DFT results

| Crystal | Space group | Theory | Result |
|---|---|---|---|
| ScMn$_{2}$CP | Cmcm, #63 | r²SCAN | bare plasma frequency ω$_{pl}$ 1.25 eV; rms band velocity at the Fermi level 1.70 ×10⁵ m/s; electrical resistivity times electron MFP 58.4 ×10⁻¹⁶ Ω m²; minimum unscreened plasma frequency 0.67 eV; ħω_p (max) 1.55 eV; ρλ product along the best axis 36.3 ×10⁻¹⁶ Ω m² |
| triclinic tin(II) pyrophosphate | - | r²SCAN | m$_{h}$ at 14° to the (001) plane normal 1.2 m_0; hole effective mass at 6° from the normal to the ac plane 2.6 m_0; m$_{h}$* (12° from a) 3.7 m_0 |
| VRhAs | Pnma, #62 | r²SCAN | NN Rh–As separation 2.39 angstrom; NN V–As separation 2.59 angstrom |
| PbPaVO$_{5}$ | C2/c, #15 | r2SCAN shifted to the HSE06 gap | refractive index n (λ → ∞) 2.19; optical dielectric constant 4.77; refractive index at a wavelength of 589 nm 2.37; long-wavelength birefringence 0.118; birefringence at 589 nm 0.174; threshold energy for direct absorption of 1 per micrometer 2.30 eV |
| C18H16BNO4 | Cc | r2SCAN+rVV10 | NN H–N separation 1.04 angstrom; NN C–H separation 1.08 angstrom; NN C–N separation 1.34 angstrom; NN C–O separation 1.35 angstrom; NN B–O separation 1.46 angstrom |
| MgGaSn$_{2}$ | Cmmm, #65 | r²SCAN | average Mg Bader charge 1.51 e; average Ga Bader charge -0.13 e; average Sn Bader charge -0.69 e |
| ScCuSi2 | Cmcm | r²SCAN | V/N 15.3 Å3/atom |
| Ca$_{2}$Ru$_{3}$O$_{8}$ | C2/m, #12 | r2SCAN shifted to the HSE06 gap | index of refraction for 589 nm light polarized perpendicular to the bc-plane 2.25; index of refraction for b-polarized light (589 nm) 3.51; index of refraction along c at a wavelength of 589 nm 5.94 |
| ZrTa$_{2}$B$_{4}$ | Immm, #71 | r²SCAN | electron occupation of the 4d subshell per zirconium atom 3.0; centre of gravity of the occupied Zr 4d states with respect to the Fermi energy -3.98 eV; electron occupation of the 5d subshell per tantalum atom 3.9; centre of gravity of the occupied Ta 5d states with respect to the Fermi energy -3.40 eV; electron occupation of the 2p subshell per boron atom 2.5; centre of gravity of the occupied B 2p states with respect to the Fermi energy -4.84 eV |
| CrF5 | Pnma | r2SCAN+U+rVV10 | density of states effective mass for electrons 18 m_0; effective conduction band density of states (300 K) 2e+21 cm⁻³; spacing of the two lowest conduction bands in the spin channel of the CBM 0.00 eV; m$_{h}$* 12 m_0; hole DOS effective mass 22 m_0; valence band effective density of states N$_{v}$ at 300 K 2.6e+21 cm⁻³ |
| Cs$_{2}$NaLuAt$_{6}$ | Fm$\bar{3}$m, #225 | r2SCAN+rVV10 shifted to the HSE06 gap | refractive index n (λ → ∞) 2.05; optical dielectric constant 4.21; refractive index at a wavelength of 589 nm 2.16; Abbe number V$_{d}$ 13; threshold energy for direct absorption of 1 per micrometer 3.73 eV; computed offset of the absorption onset above the band gap 0.30 eV |
| RbNaIn$_{2}$Br$_{4}$ | P2/m, #10 | r2SCAN+rVV10 | VB1–VB2 splitting 0.69 eV |
| SrNiGe | C2/m, #12 | r²SCAN | average QTAIM atomic volume of Sr 20.5 Å^3; average QTAIM atomic volume of Ni 18.4 Å^3; average QTAIM atomic volume of Ge 29.0 Å^3 |
| RhZn$_{2}$Ge | P6$_{3}$/mmc, #194 | r²SCAN | ε$_{1}$ at 633 nm 7.8; absorptive part ε$_{2}$ of the complex permittivity for 633 nm light 15 |
| Rb$_{2}$NaMnBr$_{6}$ | Fm$\bar{3}$m, #225 | r2SCAN+U+rVV10 | formation energy from the elements -1.52 eV atom⁻¹ |
| Ba$_{2}$Pd | P6$_{3}$mc, #186 | r2SCAN+rVV10 | Ba-5d N(E$_{F}$) per eV per Ba atom 0.44; Pd-4d N(E$_{F}$) per eV per Pd atom 0.023 |
| KAgYBr$_{6}$ | C2, #5 | r2SCAN+rVV10 | average K Bader charge 0.86 e; average Ag Bader charge 0.69 e; average Y Bader charge 2.09 e; average Br Bader charge -0.61 e |
| SrPdTe | I4$_{1}$md, #109 | r2SCAN+rVV10 | modulus of rigidity 23.4 GPa; E-modulus 62.6 GPa; Poisson ratio 0.34; density 6.65 g/cm³; modulus of hydrostatic compression 63.0 GPa; universal anisotropy factor A$_{U}$ 0.37 |
| MgAg$_{2}$Zn$_{2}$Ga$_{2}$ | C2/m, #12 | r²SCAN | volume-specific absorption cross-section σ$_{abs}$/V of a small sphere in H₂O (400–700 nm) 8.9 μm²/μm³; volume-specific absorption cross-section σ$_{abs}$/V of a small sphere in H₂O (700–1350 nm) 2.1 μm²/μm³ |
| SrCaPd$_{5}$Ge$_{2}$ | P4/mmm, #123 | r²SCAN | absorptive part ε$_{2}$ of the interband dielectric function averaged from 800 to 2500 nm 31 |
| CsCu$_{3}$TiSe$_{4}$ | P2$_{1}$/m, #11 | r2SCAN+rVV10 | principal component of the electric field gradient at the cesium site 1.57 ×10²¹ V/m²; quadrupole asymmetry parameter for cesium 0.86; Cs NQCC (absolute value) 0.130 MHz; highest nuclear quadrupole resonance frequency of cesium 0.026 MHz; principal component of the electric field gradient at the titanium site -0.85 ×10²¹ V/m²; quadrupole asymmetry parameter for titanium 0.00 |
| Hf$_{3}$Al$_{4}$C$_{6}$ | R$\bar{3}$m, #166 | r²SCAN | g(E$_{F}$) 0.14 per eV per atom |
| Sr2AgZn4Si3 | P-4m2 | r²SCAN | NN Zn–Si separation 2.46 angstrom; NN Ag–Zn separation 2.59 angstrom; NN Sr–Si separation 3.24 angstrom |
| CsRbAsP2 | Fmmm | r2SCAN+rVV10 | nearest-neighbour spacing d(P–P) 2.14 angstrom; NN As–P separation 2.28 angstrom; NN Rb–P separation 3.50 angstrom; NN Cs–P separation 3.63 angstrom |